DFT results

Sn2PbSi5 (space group P-42m) (on the lattice of Sn2GeSi5) was studied in HISS, where its calculated lowest direct band-gap energy E_dir equals 0.706 eV.
Within GGA-PBEsol, KSnAlF6 (space group P1) is found to have a Debye temperature from elastic wave velocities of 256.4 K.
Within GGA-PBEsol, the potassium sodium arsenide KNa₂As (space group R3m) is found to have a bulk elastic modulus of 14 GPa.
Be₄OSe₃ (space group P-43m) was studied in AM05, where its bulk elastic modulus equals 95 GPa.
stannite CZGeS ([001] axis strained uniaxially by +1.6%) was studied in r²SCAN (remark: without LO-TO splitting), where its highest optical phonon frequency at Γ equals 371 cm^-1.
GeSi (space group P-3m1) was studied in GFN1-xTB (tight binding), where its V/N equals 23.1 Å^3/atom.
Within GGA-PBEsol, the silver phosphide Ag₃P₁₁ (space group Cm) (remark: without LO-TO splitting) is found to have a highest optical phonon frequency at Γ of 480 cm^-1.
Within HSE12s, the Ir-Co compound Ir₃Co (space group Pm-3m) (in the unit cell of Ir₃Rh) is found to have a mean density of states in a window of roughly ±0.2 eV centred on EF of 0.618 states/eV per atom, a spin polarization near EF of -19.26 % and a maximum site-projected spin moment of 2.558 μB.
Within optPBE-vdW, BaGaSi (space group Pmmm) is found to have an enthalpy of formation of -0.49 eV atom⁻¹.
Cd₂KNa₂RbTe₄ (space group C222) was studied in GGA-PBEsol (remark: doubtful), where its static k value equals 15.6.
the Nb-Fe compound Nb₅Fe (space group P4/mmm) was studied in r²SCAN, where its V/N equals 17.0 Å^3/atom.
Within GGA-PBEsol, the calcium aluminum arsenide CaAl₂As₂ (space group R-3m) is found to have an elastic stiffness constant C44 of 37.31 GPa, a Poisson's ratio from the Hill-averaged bulk and shear moduli of 0.237, a polycrystalline longitudinal sound velocity of 5.701 km s⁻¹, a S-wave velocity of the polycrystalline material of 3.348 km s⁻¹ and a Debye temperature from elastic wave velocities of 388.5 K.